r2SCAN with HSE06 band edges run on monoclinic Ba2BiTaO6, F incorporated on the O sublattice, site 8j at 0.03 0.27 0.31 (remark: The perfect crystal gains by a distortion that a defect or a carrier set off in another calculation, so it is probably unstable at 0 K, and these numbers are for the undistorted form) finished: donor ionization energy (0/1+) = 0.79 eV, acceptor ionization energy (1-/0) = 2.90 eV, charge-state transition level (1-/0) under the CBM = 0.64 eV